Calculated properties

r2SCAN gives SnSr3Li4SiN6 (space group Cm) a crystallographic density Dx of 4.320 g/cc, an average nearest-neighbor distance of 2.032 Å, a lattice parameter a of 6.161 Å, a unit-cell parameter b of 10.21 Å, a cell parameter along the c axis of 6.382 Å and a β (conventional cell) of 92.61 degrees.

r2SCAN+D3(BJ) gives ScVO2Br2 (space group Pmm2) a crystallographic density Dx of 4.179 g/cc, an average nearest-neighbor distance of 2.207 Å, an average distance from Sc to its 4 nearest neighbors of 2.083 Å and an average distance from V to its 4 nearest neighbors of 2.056 Å.

HSE06 gives Zn3AgKS2O2 (space group Cm) a crystallographic density Dx of 4.701 g/cc, an average nearest-neighbor distance of 2.196 Å, a lattice parameter a of 12.05 Å, a unit-cell parameter b of 3.852 Å, a cell parameter along the c axis of 8.769 Å and a β (conventional cell) of 130.4 degrees.

HSE06 gives GaYCO (space group R-3m) a crystallographic density Dx of 5.702 g/cc, an average nearest-neighbor distance of 2.091 Å, a lattice parameter a of 3.468 Å, a cell parameter along the c axis of 31.31 Å and a mean Y-site bond distance (CN = 6) of 2.399 Å.

r2SCAN predicts that TiLaN2 (space group R-3m) has a crystallographic density Dx of 6.875 g/cc, an average nearest-neighbor distance of 2.268 Å, a lattice parameter a of 3.228 Å, a cell parameter along the c axis of 17.25 Å and a mean La-site bond distance (CN = 6) of 2.567 Å.

r2SCAN gives SnCo2Mn (space group Fm-3m) (+1.5% strain applied along the [110] axis) a crystallographic density Dx of 9.118 g/cc, an average nearest-neighbor distance of 2.570 Å, a minimum first-shell distance around Co of 2.568 Å, a longest Co bond length in the first coordination shell of 2.599 Å and a strain averaged over the two transverse directions of -0.376 %.

r2SCAN gives Ta2Si (space group P63/mmc) a crystallographic density Dx of 13.40 g/cc, an average nearest-neighbor distance of 2.650 Å, a lattice parameter a of 4.556 Å, a cell parameter along the c axis of 5.377 Å and an average Ta-site bond length (first coordination sphere) of 2.873 Å. Measurements on Ta2Si (tetragonal, I4/mcm) find a density of 13.54 g/cm³ (X-ray density).

r2SCAN gives SnCa2S3 (space group Immm) a crystallographic density Dx of 3.431 g/cc, an average nearest-neighbor distance of 2.852 Å, a lattice parameter a of 4.058 Å, a unit-cell parameter b of 5.738 Å, a cell parameter along the c axis of 12.26 Å and a mean Ca-site bond distance (CN = 6) of 2.861 Å.

r2SCAN predicts that ordered ZnS0.2Te0.8 (space group R3m) has a crystallographic density Dx of 5.403 g/cc, an average nearest-neighbor distance of 2.550 Å, a lattice parameter a of 4.231 Å, a cell parameter along the c axis of 51.69 Å and a mean Zn-site bond distance (CN = 4) of 2.591 Å.

r2SCAN+D3(BJ) predicts that PtSn2NbSe8 (space group P2/m) has a crystallographic density Dx of 6.472 g/cc, an average nearest-neighbor distance of 2.581 Å, a lattice parameter a of 6.025 Å, a unit-cell parameter b of 7.446 Å, a cell parameter along the c axis of 6.618 Å and a β (conventional cell) of 90.27 degrees.

r2SCAN predicts that InAuZr4N2 (space group P-6m2) has a crystallographic density Dx of 8.601 g/cc, an average nearest-neighbor distance of 2.463 Å, a lattice parameter a of 3.307 Å, a cell parameter along the c axis of 14.36 Å and a mean In-site bond distance (CN = 12) of 3.214 Å.

r2SCAN predicts that Y3PdAg2 (space group P4/mmm) has a crystallographic density Dx of 7.088 g/cc, an average nearest-neighbor distance of 3.084 Å, a lattice parameter a of 3.565 Å, a cell parameter along the c axis of 10.86 Å and an average Y-site bond length (first coordination sphere) of 3.258 Å.

r2SCAN predicts that ScAuGe (space group F-43m) has a crystallographic density Dx of 8.605 g/cc, an average nearest-neighbor distance of 2.701 Å, a lattice parameter a of 6.239 Å and a mean Ge-site bond distance (CN = 4) of 2.701 Å.

r2SCAN predicts that InTiSeS (space group R3m) has a crystallographic density Dx of 5.124 g/cc, an average nearest-neighbor distance of 2.681 Å, a lattice parameter a of 3.472 Å, a cell parameter along the c axis of 25.49 Å and a mean Ti-site bond distance (CN = 6) of 2.498 Å.

r2SCAN gives A15 PtMo3 a crystallographic density Dx of 12.91 g/cc, an average nearest-neighbor distance of 2.569 Å, a lattice parameter a of 4.990 Å and a mean Mo-site bond distance (CN = 14) of 2.900 Å. Experimentally, it has a = 4.989 Å (A15).

PBEsol predicts that V2TaN3 (space group P4/mmm) has a crystallographic density Dx of 8.301 g/cc, an average nearest-neighbor distance of 1.974 Å, a lattice parameter a of 4.096 Å, a cell parameter along the c axis of 3.873 Å and a mean V-site bond distance (CN = 4) of 1.992 Å.